{"formula": "NaPSr", "sg": "P-62m", "case": "temp. 600 K", "xc": "r²SCAN+rVV10", "κph ∥ a [W m-1 K-1]": 1.6, "lattice thermal conductivity along [010] [W m-1 K-1]": 1.6, "phonon thermal conductivity parallel to c [W m-1 K-1]": 1.9}
{"formula": "AgCrS2Se2Sn", "sg": "Imm2", "case": "temp. 600 K", "xc": "r2SCAN", "phonon thermal conductivity [W m-1 K-1]": 1.2, "isotopically pure lattice thermal conductivity [W m-1 K-1]": 1.3, "lattice thermal conductivity κL for 100 nm grains [W m-1 K-1]": 0.95, "lattice contribution to the thermal diffusivity [mm²/s]": 0.68, "constant-volume heat capacity [MJ/(m³ K)]": 1.83, "Cv-weighted anharmonic phonon linewidth as % of frequency": 4.4}
{"formula": "FeMnS2", "sg": "P-4m2", "case": "temp. 600 K", "xc": "r²SCAN+rVV10", "κph ∥ a [W m-1 K-1]": 6.0, "lattice thermal conductivity along [010] [W m-1 K-1]": 6.0, "phonon thermal conductivity parallel to c [W m-1 K-1]": 1.1}
{"formula": "K2NiF4-type CoLaO4Sr", "sg": "I4mm", "case": "temp. 600 K", "xc": "r²SCAN+U", "phonon thermal conductivity [W m-1 K-1]": 3.7, "isotopically pure lattice thermal conductivity [W m-1 K-1]": 3.7, "lattice thermal conductivity κL for 100 nm grains [W m-1 K-1]": 2.9, "lattice contribution to the thermal diffusivity [mm²/s]": 1.2, "constant-volume heat capacity [MJ/(m³ K)]": 3.08, "Cv-weighted anharmonic phonon linewidth as % of frequency": 5.1}
{"formula": "In3S6Sc", "sg": "R3", "case": "temp. 600 K", "xc": "r2SCAN", "κph ∥ a [W m-1 K-1]": 1.4, "lattice thermal conductivity along [010] [W m-1 K-1]": 1.4, "phonon thermal conductivity parallel to c [W m-1 K-1]": 1.6}
{"formula": "Er3S6Sm", "sg": "P21/m", "case": "temp. 600 K", "xc": "r2SCAN", "phonon thermal conductivity [W m-1 K-1]": 1.8, "isotopically pure lattice thermal conductivity [W m-1 K-1]": 1.8, "lattice thermal conductivity κL for 100 nm grains [W m-1 K-1]": 1.4, "lattice contribution to the thermal diffusivity [mm²/s]": 1.0, "constant-volume heat capacity [MJ/(m³ K)]": 1.77, "Cv-weighted anharmonic phonon linewidth as % of frequency": 3.8}
{"formula": "Ni3PdO6", "sg": "R3", "case": "at 300 K", "xc": "r²SCAN+U", "phonon thermal conductivity [W m-1 K-1]": 20, "isotopically pure lattice thermal conductivity [W m-1 K-1]": 21, "lattice thermal conductivity κL for 100 nm grains [W m-1 K-1]": 11, "lattice contribution to the thermal diffusivity [mm²/s]": 6.4, "constant-volume heat capacity [MJ/(m³ K)]": 3.15, "Cv-weighted anharmonic phonon linewidth as % of frequency": 0.86}
{"formula": "Ga2NiSe4", "sg": "P-3m1", "case": "temp. 300 K", "xc": "r²SCAN+rVV10", "κph ∥ a [W m-1 K-1]": 14, "lattice thermal conductivity along [010] [W m-1 K-1]": 14, "phonon thermal conductivity parallel to c [W m-1 K-1]": 1.6}